First-principles data

BaLaAuTe2S [Cmcm] by r²SCAN+rVV10 -> Ba quadrupolar asymmetry parameter η_Q 0.18
rhombohedral CsHgGa₂Br₈ (cesium mercury gallium bromide) [R-3] by r²SCAN+rVV10 shifted to the HSE06 gap -> direct optical absorption onset E_onset at 10 μm⁻¹ 3.23 eV
tetragonal CoNi₂Pd intermetallic [P4/mmm] by r²SCAN with spin–orbit coupling -> Pd orbital moment for magnetization along the c axis 0.023 Bohr magnetons, Pd orbital moment for magnetization along the a axis 0.019 Bohr magnetons
tetragonal Hf₂TiAuC (hafnium titanium gold carbide) [P4/mmm] by DFT (r2SCAN) -> electric field gradient V_zz at Hf -49.2 ×10²¹ V/m², magnitude of C_Q(Hf) 4013 MHz, frequency of the uppermost Hf NQR line 860 MHz